Computed values

* Fe4Cu2Cs4O9 (C2, No. 5): r²SCAN largest atom-resolved magnetic moment 3.48 μ_B, magnetization 0.00 T, min(E_non-FM) − EFM -442 meV per magnetic atom
* Ga2CoMn5 (P-4m2, No. 115): r²SCAN largest atom-resolved magnetic moment 3.68 μ_B, magnetization 0.17 T, absolute value of the spin polarization at EF 7 %, min(E_non-FM) − EFM -122 meV per magnetic atom
* Ba4Fe3O7 (Immm): r²SCAN+U largest atom-resolved magnetic moment 3.40 μ_B, magnetization 0.00 T, min(E_non-FM) − EFM -94 meV per magnetic atom
* Fe3P2O8 (P21/c, No. 14): r²SCAN+U (remark: the magnetic order is undecided) largest atom-resolved magnetic moment 3.42 μ_B, magnetization 0.27 T, min(E_non-FM) − EFM -4 meV per magnetic atom
* Cu3BaO4 (P4/mmm, No. 123): r²SCAN (remark: the magnetic order is undecided) largest atom-resolved magnetic moment 0.57 μ_B, magnetization 0.00 T, absolute value of the spin polarization at EF 0.0 %, min(E_non-FM) − EFM -32 meV per magnetic atom
* Rh3PaB (Pm-3m, No. 221): r²SCAN largest atom-resolved magnetic moment 0.68 μ_B, magnetization 0.14 T, absolute value of the spin polarization at EF 89 %, min(E_non-FM) − EFM 20.6 meV per magnetic atom
* Cu2TiSc (Fm-3m, No. 225): r²SCAN largest atom-resolved magnetic moment 1.00 μ_B, magnetization 0.00 T, absolute value of the spin polarization at EF 0.0 %, min(E_non-FM) − EFM -10.6 meV per magnetic atom
* VBaCs2I6 (P21/c, No. 14): PBE largest atom-resolved magnetic moment 2.63 μ_B, magnetization 0.00 T, min(E_non-FM) − EFM -1 meV per magnetic atom
* FeF5 (Cmcm, No. 63): r²SCAN+U largest atom-resolved magnetic moment 2.41 μ_B, magnetization 0.00 T, min(E_non-FM) − EFM -1.4 meV per magnetic atom
* CrEuO3 (Pm-3m, No. 221): PBE largest atom-resolved magnetic moment 6.45 μ_B, magnetization 1.33 T, absolute value of the spin polarization at EF 54 %, min(E_non-FM) − EFM -74 meV per magnetic atom
* orthorhombic LaTiO3 (Pnma): r²SCAN largest atom-resolved magnetic moment 0.55 μ_B, magnetization 0.00 T, absolute value of the spin polarization at EF 0.0 %, min(E_non-FM) − EFM -14 meV per magnetic atom [experiment: ordered moment 0.45 μB (for Ti, 10 K, G-type antiferromagnet, powder neutron diffraction); LaTiO3 (phase not stated): saturation moment per atom 0.0014 μB (polycrystal, 4.2 K, weak ferromagnet, approximate value)]
* Ni9Mg2Y (R-3m, No. 166): r²SCAN largest atom-resolved magnetic moment 0.44 μ_B, magnetization 0.24 T, absolute value of the spin polarization at EF 49 %